First-principles data

## GaN:In (16.7 cat%), layered hexagonal structure with the layers fixed flat, epitaxially strained to the (0001) plane of the wurtzite phase at +3% biaxial strain, single Ga40In8N48 SQS
GGA-PBEsol results
remark: not checked against measurements
energy difference from the wurtzite film, E − E_film(wurtzite): 395.8 meV per formula unit

## phosphorus at the Σ13 (320) symmetric tilt boundary about the [001] axis in fcc copper, boundary loaded with 1.45 solute atoms per nm²
RPBE results
remark: the same calculation in r2SCAN missed its lab check
impurity segregation energy at its preferred segregation site, relative to its preferred site in bulk copper (negative if bound): -0.73 eV

## bare Ir(111), band of the symmetric Ga-C stretch of CH3 bonded to Ga (one mode per cell) at the reacting site after the step GaMe3 → GaMe2* + Me*, 1.0 nm² cell
r²SCAN+rVV10 results
remark: such values missed their lab check in r2SCAN+rVV10; the product may have lower forms
harmonic frequency ω: 506 cm⁻¹
harmonic freq. (deuterated, H → D): 469 cm⁻¹

## individual Ir atom on a free-standing 1H-WS2 membrane with a single-atom W vacancy
RPBE on r²SCAN+rVV10 geometries results
remark: not checked against measurements; leaving the opening costs more
E_b for penetration through the sheet, from the landing site: 0.13 eV

## (001) surface of SnF4, reaction Sn* + 4 F* + 3 Zn(C2H5)2(g) → Sn vacancy + SnF(C2H5)3(g) + 3 ZnF(C2H5)(g) at a top Sn atom (originally bonded to 6 F), 1.65 nm² slab cell
ωB97M-V//r²SCAN+rVV10 results
remark: r2SCAN+rVV10 missed its lab check on which materials etch
overall reaction energy per removed atom: 2.47 eV

## clean (010) face of orthorhombic NiSi (Pnma, shortest axis b), C atom (bonded to 3 H and N; C-N 1.45 Å; one of 8 alike) of intact adsorbed Ta(NMe2)5, 0.44 nm⁻² coverage
r²SCAN on r²SCAN+rVV10 geometries results
remark: the thin slab distorts; the surface is metastable, as it has a lower form; at best metastable, as a reacted form is lower; the hole is probably overscreened in this small cell; a charge-transfer final state, so the main line may lie higher
Q_Bader of C (final state, incl. core-hole charge): -0.80 e
Bader electron gain ΔN of the adsorbate in response to core ionization (overestimates the transferred charge): 0.66

## GaSb (space group F-43m) doped with 2.7×10²⁰ cm⁻³ Se occupying 1.56% of the Sb sublattice, periodically arranged neutral impurities, cell dimensions from r2SCAN+rVV10 for the undoped crystal, no spin-orbit interaction
TASK on r²SCAN geometries results
remark: the same calculation in HSE06 missed its lab check
calculated change in E_g with doping (host-like valence edge to host-like conduction edge): -0.208 eV

## (101)-oriented α-cristobalite SiO2 with 4.9 single surface silanol groups per square nanometer, etch step (*CH2)2(*O)SiF + HF(g) + NH3(g) → (*CH2)2SiF2 + *OH + NH3(g) (HF breaking the Si-O back bond, with NH3 as the proton's relay; CH2 in place of two of the site's O neighbours), A_cell = 1.63 nm²
HSE06-D3(BJ)//r²SCAN+rVV10 results
remark: not checked against measurements; a better way to the gas may need less
energy required to desorb the volatile reaction product: 0.48 eV

## polar orthorhombic (Pca21) Hf0.5Zr0.5O2 with N on 3.12% of the anion sites and F on 3.12% of the anion sites, fully relaxed Hf16Zr16O60N2F2 supercell, one special quasi-random structure
r²SCAN+rVV10 results
V per cation: 33.65 Å^3
average anion off-centering along the polar direction, relative to the fluorite sites: 0.281 angstrom

## Si at the Se site of monolayer PdSe2 in the pentagonal phase (free-standing)
rev-vdW-DF2 results
favoured charge state q for E_F in the middle of the gap: 0.00 e

## monoclinic ZrO2 (P21/c), Ge on Zr's site next to N on O's site, charge 0, spin 1/2, on the O site with 3 Zr at a mean 2.09 Å, about C1 symmetry, nucleus: Zr with 6 O at 2.05 to 2.31 Å and 1 N at 2.25 Å, 2.25 Å from the atom with the most spin
DD-PBE0 on HSE06 geometries results
remark: this charge is never the stable one; the isotropic part lacks core polarization
anisotropic component (A∥ − A_iso)/2 of the ⁹¹Zr hyperfine tensor: 0.71 MHz

## pristine GaAs(110), surface As atom (bonded to 3 Ga, and to Hf of the adsorbate; 0.1 Å below the adsorbate-free surface's top heavy atom) beside intact adsorbed Hf(NMe2)4, 0.74 nm⁻² coverage
r²SCAN+rVV10 results
As-Ga bond length (min): 2.41 angstrom
longest As-Ga bond distance: 2.48 angstrom
surface–adsorbate As–Hf bond length: 2.86 angstrom

## Si(NH2)3-NH2 + HF reaction in water (Si–N bond breaking, silicon nitride cluster model), microsolvated by 2 extra waters, 1 mol/L etchant, associative route
DLPNO-CCSD(T)/CBS//B3LYP-D4 plus ωB97M-V/SMD solvation results
remark: this method missed its lab check; the change with temperature is unreliable; ωB97M-V's Si-N barriers are far below those from measured etch rates
log10 of the Eyring rate constant per bond (s⁻¹) at 80 °C and 1 M etchant: 10.2

## gas-phase ligand exchange between Ni(TMEDA)Cl2 and SiH(CH3)3 to give NiH(TMEDA)Cl and SiCl(CH3)3, tmeda: tetramethylethylenediamine
PBE0-D3(BJ)//ωB97X-D3(BJ) results
remark: not checked against measurements; a ground state's spin is unsure
molar reaction enthalpy Δ_rH at T = 298 K: 54.6 kJ/mol

## dissociation of adsorbed H2 into 2 adsorbed H on Al-terminated Al3Ta(110) precovered with C at 10.0 atoms/nm², slab cell with a surface area of 1.4 nm²
rev-vdW-DF2 results
remark: not checked against measurements; the surface itself rearranges; the layer rearranges into a lower form than its reference; may include a further rebuilding of the surface; the products may have a lower form, or attract
energy change of the surface reaction, each species adsorbed on its own: -0.77 eV

## protolytic elimination of CH4 from Ti(CH3)Cl3 + N2H4 to form Ti(NH2NH)Cl3 in the gas phase
transition-state theory with Eckart tunneling on ωB97M-V//ωB97X-D3(BJ) results
remark: this method missed its lab check on rates
log10 of the reaction efficiency k/k_coll at 100 °C in the high-pressure limit: -9.8
log10 of the reaction efficiency k/k_coll at 200 °C in the high-pressure limit: -9.1
log10 of the reaction efficiency k/k_coll at 300 °C in the high-pressure limit: -8.5
log10 of the reaction efficiency k/k_coll at 400 °C in the high-pressure limit: -8.1

## initially bare TaN(100) in its cubic phase, after O-for-N substitution of 10.4 N per nm² at 2 O per N, removal of one surface atom as NO(g), 0.77 nm² slab cell
rev-vdW-DF2//r²SCAN+rVV10 results
remark: not checked against measurements; a rebuilt layer, which a real surface needn't reach; an upper bound; r2SCAN+rVV10's magnetism here may be an artefact; the slab may be too thin; the starting surface has a lower form
lowest removal energy found among the sites, with any ligands supplied by the surface: 8.64 eV

## hafnium silicate (HfSiO4) (I41/amd, tetragonal), scandium replacing hafnium, charge 0, spin 1/2, about C1 symmetry, nucleus: Sc with 8 O at 2.08 to 2.71 Å, part of the defect, 2.71 Å from the atom with the most spin
r²SCAN on HSE06 geometries results
remark: not checked against measurements; a lower, rearranged state exists
⁴⁵Sc quadrupolar coupling constant C_Q: -20.3 MHz

## amorphous silicon oxyfluoride (SiOF) whose F atomic fraction is 7% (represented by Si36F8O68), reaction Si-O + HBr → Si-Br + H-O of one molecule with one Si-O bond, min. found across such bonds
PBE0-D3(BJ) on r²SCAN+rVV10 geometries results
remark: the same calculation in r2SCAN+rVV10 missed its lab check on reaction energies; the glass is a bond-switching model
reaction energy relative to the gas-phase molecule and the pristine glass (negative = exothermic): -0.22 eV

## amorphous In-Ga-O with In:Ga = 1:1, O atom (bonded to 1 In and 2 Ga at 1.85 to 2.11 Å), pristine, quenched model 7
HSE06 on r²SCAN geometries results
remark: such values missed their lab check; a learned potential made the glass
NQCC C_Q for ¹⁷O: 6.39 MHz

## gallium nitride (GaN) (P63mc, hexagonal), (10-10) cleavage with O occupying interstitial sites on the fracture plane, wurtzite-type, 1 O per 4 planar primitive cells (1.51 at./nm²), electrically neutral cell, fracture through the 1.84 Å gap between atomic planes, Ga and N in the outermost layer of each face
PBEsol on rescaled r²SCAN geometries results
remark: not checked against measurements
change in unrelaxed cleavage energy per O atom with respect to the pristine crystal: -1.57 eV
peak cohesive stress in unrelaxed cleavage, approximated by the stress at r2SCAN's peak-stress opening: 33.6 GPa
peak traction change Δσ_max/σ_max,0 relative to the pure crystal (estimated at the r²SCAN peak opening): -6.9 %

## SiH3N(CH3)2* on Si-terminated NiSi2(111) precovered by CH2CHCH2* at 5.2 nm⁻², slab cell with a surface area of 1.15 nm²
rev-vdW-DF2 results
remark: this method missed its lab check on clean surfaces; the surface itself rearranges; the layer has a lower arrangement that the search missed; the search may have missed a lower arrangement of the layer
adsorbate binding energy (negative = attractive): -0.51 eV

## IrSi (Pnma), MnP-type structure, axes b < a < c, in tension along [010], other stresses relaxed
GGA-PBEsol results
remark: not checked against measurements; in r2SCAN an instability sets in before the peak
engineering strain corresponding to the ideal tensile strength: 27.5 %

## amorphous GeSe2, reaction Se-Se + H2 → Se-H + H-Se of one molecule with one Se-Se bond, at one 2.41 Å bond picked for a low transition state, with the attacked Se bonded to 1 Ge and 1 Se, and the leaving Se to 1 Se and 1 Ge at an angle of 96° to the bond
r²SCAN on r²SCAN+rVV10 geometries results
remark: barely checked against measurements; a learned potential made the glass; probably about 0.2 eV too low, to judge by coupled cluster on molecules
E(TS) − E(free molecule) − E(empty glass): 1.46 eV
activation energy E_a from the lowest-energy pre-reaction state at the bond: 1.23 eV

## aqueous-phase hydrolysis of the Ga-N linkage by H3O⁺ in the GaF2(H2O)-NHGa(OH)2(H2O) cluster representing GaN, hydrolytic pathway, 1 M etchant, 3 added explicit waters
PBE0-D3(BJ)/SMD//B3LYP-D4 results
remark: this method missed its lab check; includes the metal's uptake of water; the metal may hold too few waters; forms with a further bridge, which can be much lower, were left out
Gibbs free energy of the reactant complex relative to the separated reactants at 25 °C: -10.7 kJ/mol
Gibbs energy of the transition state relative to the separated reactants (Ga-N breaking and H transfer, 25 °C): 57.3 kJ/mol
Gibbs free energy change from the separated reactants to the product complex at 25 °C: -40.0 kJ/mol

## α-aluminum oxide, tantalum replacing aluminum, charge 0, spin 1, about C3 symmetry, nucleus: O with 3 Al at 1.81 to 1.97 Å and 1 Ta at 2.05 Å, 2.05 Å from the atom with the most spin, mean of 3 alike
HSE results
Fermi contact hyperfine coupling a_iso of ¹⁷O: 1.86 MHz
axial component of the ¹⁷O hyperfine tensor, (A∥ − A_iso)/2: 2.37 MHz
¹⁷O NQCC: 1.91 MHz
asymmetry of the EFG tensor: 0.77
atomic spin population (Voronoi partitioning): 0.099 electrons
N_p↑ − N_p↓ in the atom's PAW sphere: 0.021 electrons

## the reaction Ni(CO)4* → Ni(CO)3* + CO* on Ni-terminated δ-Ni2Si(100) (axes b < a < c) precovered with 3.8 CO per nm², 1.05 nm² cell
harmonic transition-state theory on RPBE//rev-vdW-DF2 results
remark: the layer rearranges into a higher form than its reference, and a lower one may exist; only an estimate, as no saddle converged; may be too fast, as any rise to the separated fragments isn't counted
log10 of the probability of reaction per impinging gas molecule at 300 °C, provided the layer does not block it: -3.4

## amorphous indium gallium zinc oxide with an atomic ratio of In:Ga:Zn = 2:3:1, Ga atom (neighbours O at 1.86, 1.91, 1.94 and 2.26 Å; H at 1.68 Å; nearest metal Zn at 3.02 Å; 1.68 Å from the defect) at an O vacancy with one H 5.5 Å away (charge +1; as H on metal; the missing O was bonded to 1 In and 2 Ga; the metals nearest to the vacant site are Ga at 1.8 Å, Ga at 2.1 Å, In at 2.3 Å, Ga at 2.8 Å and Ga at 3.3 Å)
HSE06 on r²SCAN geometries results
remark: such values missed their lab check; a learned potential made the glass
⁷¹Ga quadrupole coupling C_Q (eQV_zz/h): -25.0 MHz
asymmetry η_Q of the quadrupole coupling tensor: 0.51

## the reaction CoCl2* → CoCl* + Cl* on Al/Co-terminated CoAl(110) precovered with 17.6 Co per nm², 0.91 nm² cell
rev-vdW-DF2 results
remark: this method missed its lab check on clean surfaces' barriers; the barrier may be too high, as the path starts above the reactants' lowest state
transition-state level on the energy profile, with the gas-phase reactant as zero: -3.60 eV

## 4H-SiC (P63mc), C on Si's site next to C on Si's site, in its lowest form at each charge
HSE results
remark: not checked against measurements
formation energy change ΔE_form at the VBM for defect charge +2 and a -1.5% hydrostatic change in cell volume: -336 meV
formation energy change ΔE_form at the VBM for defect charge +2 and a +1.5% hydrostatic change in cell volume: 312 meV
strain-induced shift in formation energy under -2% in-plane biaxial strain on (001), q = +2, E_F = E_VBM: -652 meV
strain-induced shift in formation energy under +2% in-plane biaxial strain on (001), q = +2, E_F = E_VBM: 708 meV
E_form(ε = -1%) − E_form(ε = 0), uniaxial σ ∥ [100], q = +2, E_F = E_V, lowest-energy orientation: -91 meV
E_form(ε = +1%) − E_form(ε = 0), uniaxial σ ∥ [100], q = +2, E_F = E_V, lowest-energy orientation: 107 meV

## Al3Ru2 (I4/mmm, tetragonal), zirconium replacing aluminum, most favorable crystallographically distinct site, rich conditions limited only by the pure elements or spontaneous vacancies, no other intermetallics or compounds included
RPBE on r²SCAN geometries results
remark: not checked against measurements
heat of solution of bulk zirconium at the Ru-rich limit: -1.23 eV
heat of solution of bulk zirconium at the Al-rich limit: -0.11 eV

## porous organosilicate glass (SiCOH) with two methyl groups to three Si (modelled as Si27C18O45H54), reaction Si-CH3 + HBr → Si-Br + CH4 of one molecule with one Si-CH3 bond, at one 1.84 Å bond picked for a low product, with the attacked Si bonded to 3 O and 1 C, and the leaving C to 3 H and 1 Si at angles of 110°, 111° and 111° to the bond
transition-state theory on r²SCAN+rVV10 results
remark: not checked against measurements; the glass is a bond-switching model; no tunnelling or back reaction
log10(A/s⁻¹) at 900 °C (ZPE term included in A): 11.7